Simulation summary

Mn3CuAl4 [Pmmm, No. 47], +1.2% (001) biaxial strain by BLYP → density of states within about 0.2 eV of the Fermi level 0.849 states/eV per atom, spin polarisation near the Fermi level -45.72 %, largest spin moment on one atom 1.865 μB
Mo4Ru5Al [P4/mmm, No. 123] by r2SCAN → density of states within about 0.2 eV of the Fermi level 0.931 states/eV per atom